| crystal | space group | system | theory | computed energy gap [eV] |
|---|---|---|---|---|
| InGe26Te27 | Fm-3m | no spin | HSEsol | 0.00 |
| CdZn15Ti16O48 | R3, rhombohedral | - | r²SCANh | 4.21 |